Simulation summary

Crystal	Symmetry	Case	Functional	Remark	Result
NH2 adsorbate on the (110) face of fluorinated rutile GeO2, 5.6 terminal F/nm² and 5.6 bridging F/nm²	-	adsorbed without dissociation, 0.93/nm²	r²SCAN+rVV10	-	Bader net charge on the adsorbed molecule or its fragments 0.03 e; adsorption-induced vacuum level shift -0.48 eV; adsorbate magnetic moment, Hirshfeld spin analysis, magnitude 0.99 Bohr magnetons
rhombohedral perovskite LaAlO3	-	Zr incorporated on the La sublattice	r²SCAN with HSE06 band edges	less sure for a partly filled d or f shell; r2SCAN misplaces the host's 4f levels; a charge may not be stable; the host's gap may be too narrow; this method missed its lab check	charge-state transition level (-/0) referenced to the VBM 5.30 eV; charge-state transition level (-/0) under the CBM 0.02 eV
gas-phase formation of PH2SiF3 and HF from SiF4 and PH3 by protonolysis	-	-	transition-state theory with Eckart tunneling on ωB97M-V//ωB97X-D3(BJ)	this method missed its lab check on rates	log₁₀ of the second-order rate constant (cm³ molecule⁻¹ s⁻¹) in the infinite-pressure limit at 100 °C -46.0; log₁₀ of the second-order rate constant (cm³ molecule⁻¹ s⁻¹) in the infinite-pressure limit at 200 °C -39.0; log₁₀ of the second-order rate constant (cm³ molecule⁻¹ s⁻¹) in the infinite-pressure limit at 300 °C -34.4; log₁₀ of the second-order rate constant (cm³ molecule⁻¹ s⁻¹) in the infinite-pressure limit at 400 °C -31.1
Ni(CH3)Cl adsorbed on Al-terminated Ni2Al3(10-11)	-	-	rev-vdW-DF2	-	smallest bond length between Ni of the adsorbate and Al of the surface 2.34 angstrom; smallest bond length between C of the adsorbate and Al of the surface 2.07 angstrom; smallest bond length between Cl of the adsorbate and Al of the surface 2.32 angstrom; d(Ni–C) in the adsorbate 2.27 angstrom; longest carbon-hydrogen bond length in the adsorbate 1.13 angstrom; d(Ni–Cl) in the adsorbate 2.35 angstrom
Al2O3 layer on the 4H-SiC(0001) surface	-	O atom (bonded to 3 Al at 1.75 to 1.94 Å; 3.4 Å from the defect's centre; 5.0 Å into the amorphous Al2O3 from the interface at the C face (000-1) of 4H-SiC) at an O vacancy (charge 0; 5.3 Å into the amorphous Al2O3 from the interface at the C face (000-1) of 4H-SiC) in a stack	HSE06 ΔSCF	atoms' shifts narrowly missed their lab check; one small model of the interface	O 1s core-level shift with respect to the mean binding energy in the interior of a-Al2O3 without the defect -0.79 eV
B4 ZnO	-	Ga incorporated on the Zn sublattice complexed with N incorporated on the O sublattice, charge +1, spin 1/2, about Cs symmetry, nucleus: O with 4 Zn at 1.94 to 2.03 Å, 3.16 Å from the atom with the most spin	r²SCAN on HSE06 geometries	-	¹⁷O quadrupolar coupling constant C_Q -0.98 MHz; ∫(ρ↑ − ρ↓) dV over the atom's Voronoi cell 0.057 electrons
zinc-blende InP	F-43m	Ga on P's site, charge +3, spin 1/2, about Cs symmetry, nucleus: In with 4 P at 2.53 to 2.63 Å, 3.66 Å from the atom with the most spin, mean of 2 alike	r²SCAN on HSE06 geometries	this charge is never the stable one	∫(ρ↑ − ρ↓) dV over the atom's Voronoi cell 0.003 electrons
initially clean Cu2O(111) with 7.3 adsorbed HCl molecules per nm²	-	periodic surface cell, 1.24 nm² in area	HSE06//r²SCAN+rVV10	a rebuilt layer, which a real surface needn't reach	valence band maximum of the slab's upper half relative to vacuum -6.19 eV; lowest empty level of the top half of the slab, measured from vacuum -3.62 eV
monoclinic HfO2	-	vanadium incorporated on the Hf sublattice, charge 0, spin 1/2, about C1 symmetry, nucleus: O with 1 V at 1.84 Å and 2 Hf at 2.14 to 2.18 Å, 1.84 Å from the atom with the most spin	hybrid DFT (HSE06)	-	l = 1 component of the spin population in the atom's PAW sphere -0.022 electrons
AbC BaC-stacked HfSSe on SnS2, with HfSSe ordered Se-Hf-S from the bottom	-	stacking sequence read from the bottom up, capital letters denote anions, lattice-matched by strain	optB86b-vdW	not checked against measurements	computed VBM–CBM gap 0.47 eV
WC	No. 187	Be incorporated on the C sublattice	DFT (r2SCAN)	-	Bader charge on Be 1.35 e; atomic magnetic moment of beryllium 0 Bohr magnetons; relaxation volume 3.9 Å3; nearest Be–W separation 2.25 angstrom; nearest Be–C separation 2.83 angstrom
inward migration of B at the Si-terminated t-WSi2(112) surface	-	boron at 1.2 atoms per nm², moving from its lowest energy minimum at depths up to 2.15 Å to its lowest at depths of 2.15 to 4.3 Å	r²SCAN+rVV10 + harmonic transition-state theory on rescaled rev-vdW-DF2 geometries and vibrations	not checked against measurements; a lower route may have been missed; the saddle leads to a state with a displaced host atom	log10 of the rate coefficient in 1/s at 200 °C -0.2; log10 of the rate coefficient in 1/s at 300 °C 2.1; log10 of the rate coefficient in 1/s at 400 °C 3.8
adsorbate-free Ir(111) surface	-	ordered monolayer of the thiol C11H25NS (R-SH → RS* + ½ H2, R = 11-aminoundecyl), coverage 3.93 molecules nm⁻², 1 per surface cell	BEEF-vdW on rev-vdW-DF2 geometries	this kind of calculation missed its lab check; such changes were mostly too negative	ΔΦ -2.75 eV
amorphous 3:1:1 indium-gallium-zinc oxide	-	In atom (with a share of the trapped electrons; neighbours O at 2.06, 2.20, 2.27 and 2.40 Å; nearest metal Zn at 2.57 Å; 1.93 Å from the defect) at an O vacancy (charge 0; the missing O was bonded to 2 In and 2 Zn; nearest metals Zn at 1.5 Å, In at 1.9 Å, In at 2.3 Å, Zn at 2.3 Å and Zn at 3.5 Å)	HSE06 on r²SCAN geometries	such values missed their lab check, which had only other elements; a learned potential made the glass; it may ionize in a larger cell	¹¹⁵In NQCC (C_Q) -401 MHz; EFG asymmetry parameter η 0.70
Si4O5N2 on Si(001)	-	added F atom (bonded to 1 N at 1.43 Å; 3.6 Å into the amorphous Si4O5N2 from the interface) at an N dangling bond (backed by two Si) with added F (charge 0; 3.7 Å into the amorphous Si4O5N2 from the interface) in a stack	hybrid DFT (HSE06)	one small model of the interface	ground-state IAO charge of F -0.24 e
bare MgO(100) surface	-	F atom (bonded to C; F-C 1.37 Å) of intact adsorbed hexafluorobutadiene, coverage = 0.71/nm2	r²SCAN+rVV10	at best metastable, as a reacted form is lower	vertical distance above the highest heavy atom of the adsorbate-free surface 4.6 angstrom
the gas-phase dissociative electron attachment e⁻ + Te(NEt2)(OH) → Te(NEt2) + OH⁻	-	-	CCSD(T)//ωB97X-D3(BJ)	not checked against measurements	0 K thermochemical limit for the reaction 1.00 eV
gaseous Y(OH)2	-	name: dihydroxoyttrium	G0W0@ωB97X-D3(BJ)//ωB97X-D3(BJ)	not checked against measurements	E_B of occupied level 1 (numbered from the HOMO, degenerate levels grouped) 5.8 eV; E_B of occupied level 2 (numbered from the HOMO, degenerate levels grouped) 11.3 eV; E_B of occupied level 3 (numbered from the HOMO, degenerate levels grouped) 11.5 eV; E_B of occupied level 4 (numbered from the HOMO, degenerate levels grouped) 15.4 eV; E_B of occupied level 5 (numbered from the HOMO, degenerate levels grouped) 16.1 eV; E_B of occupied level 6 (numbered from the HOMO, degenerate levels grouped) 28.6 eV
O vacancy near the interface of SiO2 on both polar faces of 4H-SiC	-	3.5 Å into the amorphous SiO2 from interface 1, the Si face, (0001), of 4H-SiC against SiO2, total charge 0, reaction: Si-Si + a free H atom → Si• + H-Si, or a bridge of H	DFT (r2SCAN)	one path at one site in one model; the start is hardly a minimum; the reactants have a lower arrangement; the products have a lower arrangement; only H's modes are counted; not checked against measurements	vibrational zero-point term in the forward activation barrier for ¹H -0.014 eV; change in forward barrier height due to zero-point energy, deuterated -0.010 eV; zero-point contribution to the barrier of the back reaction with hydrogen -0.171 eV; change in reverse barrier height due to zero-point energy, D case -0.121 eV; change in reaction energy due to zero-point energy, for hydrogen 0.157 eV; ΔZPE of reaction for D 0.111 eV
NbSi2	No. 180	interstitial vanadium	DFT (r2SCAN)	-	Bader charge on V 0.16 e; atomic magnetic moment of vanadium 0 Bohr magnetons; relaxation volume 19.5 Å3; nearest V–Si separation 2.19 angstrom; nearest V–Nb separation 2.55 angstrom
the reaction AlHBr2* → AlBr2* + H* on Al-terminated D023-ZrAl3(110)	-	-	rev-vdW-DF2	this method puts whole depositions too far uphill	Δ_rE for separately adsorbed species 0.14 eV
amorphous 1:1:4 indium-gallium-zinc oxide	-	O atom (bonded to 4 Zn at 1.91 to 2.06 Å), quenched sample no. 6, free of defects	HSE06 on r²SCAN geometries	such values missed their lab check; a learned potential made the glass	¹⁷O quadrupole coupling constant (C_Q) 1.83 MHz
gaseous MgPh2	-	name: diphenylmagnesium	ωB97M-V//ωB97X-D3(BJ)	-	C 2p component of the MO emptied upon vertical ionization 79 %; C 2s component of the MO emptied upon vertical ionization 12 %; H 1s component of the MO emptied upon vertical ionization 4 %; fraction of the vertically ionized orbital outside the occupied free-atom shells 4 %; RMS radius of the orbital vacated by vertical ionization 2.5 angstrom
La on Al's site near the interface of amorphous Al2O3 on amorphous InGa3Zn2O8	-	0.4 Å into the amorphous InGa3Zn2O8 from interface 1, at a site bonded to 5 O, Fermi level at the VBM of amorphous InGa3Zn2O8, against double hcp La and fcc Al	DFT (r2SCAN)	one site in one model; not checked against measurements	formation energy (q = +1) 1.38 eV
bare (0001)-oriented α-Al2O3 substrate	-	reaction BCl3 → BCl2* + Cl* (dissociative adsorption), slab model with a 1.37 nm² lateral cell	r²SCAN+rVV10	not checked against measurements	ΔE_ads before reaction (negative if bound) -2.08 eV
HfZrO4	No. 7	Sc incorporated on the Hf sublattice complexed with a vacant O site, polar orthorhombic phase, Hf and Zr in alternate (001) planes, charge 0, spin 1/2, on the O site with 2 Hf and 1 Zr at a mean 2.11 Å, about C1 symmetry, nucleus: Zr with 7 O at 2.04 to 2.28 Å, 3.54 Å from the atom with the most spin	hybrid DFT (HSE06)	the isotropic part is numerically unsure by about 3 MHz; the isotropic part lacks core polarization	isotropic component of the ⁹¹Zr hyperfine tensor -11.6 MHz
MoSi2	No. 139	isolated 2.94 nm thick (110) slab, 13 atomic layers thick, top surface covered by an ordered fluorine overlayer at 5.6 atoms nm⁻²	RPBE on rescaled r²SCAN geometries	not checked against measurements	E_ads per F atom (vs. ½ F2, negative = exothermic, ZPE excluded) -3.44 eV
amorphous In-Ga-Zn oxide (In:Ga:Zn = 1:3:6)	-	Zn atom (bonded to 4 O; 3.16 Å from the defect) at an O vacancy with one H 2.5 Å away (charge -1; as H on metal; the missing O was bonded to 1 Ga and 2 Zn; the metals nearest to the vacant site are Zn at 1.3 Å, Ga at 1.7 Å, Ga at 2.8 Å, Zn at 2.9 Å and Zn at 3.4 Å)	LAK on r²SCAN geometries	such values missed their lab check; a learned potential made the glass; metals trap two of the electrons, and in HSE06 such forms are almost never as stable as charge +1	zinc-67 quadrupolar coupling C_Q -19.7 MHz
reactant complex of the gas-phase reaction MoH2Cp2 + HOSiH2OSiH2OH → MoH(OSiH2OSiH2OH)Cp2 + H2	-	singlet; path: direct proton transfer from the second OH; second reactant: a molecular model of a pair of neighbouring silanols; surface modeled: silica	ωB97M-V//ωB97X-D3(BJ)	not checked against measurements	enthalpy relative to the separated reactants at 298 K -58.8 kJ/mol
zinc-blende GaP	No. 216	Cr incorporated on the Ga sublattice, q = -2, S = 5/2, approximately T_d symmetry	r²SCAN on HSE06 geometries	-	total spin population on the Cr atoms 4.09 electrons; total spin population on the Ga atoms 0.45 electrons; total spin population on the P atoms 0.46 electrons
c-Si	-	interstitial Co, charge 0, spin 1/2, about D3d symmetry, nucleus: Si with 4 Si at 2.36 Å, 5.88 Å from the atom with the most spin, mean of 2 alike	DD-PBE0 on HSE06 geometries	not HSE06's ground state	∫(ρ↑ − ρ↓) dV over the atom's Voronoi cell 0.001 electrons
H interstitial near the interfaces of a ZrO2/SiO2/Si(001) gate stack	-	0.3 Å inside a-SiO2, from interface 4, the lower Si(001)/a-SiO2 interface, bonded to 1 O in the +1 charge state and to 1 Si in the -1 state	HISS	one site in one model; shallow levels aren't counted; its depth differs with its charge	preferred charge state for a Fermi level at the Si valence-band edge 1 e; stable charge state at the Si CBM -1 e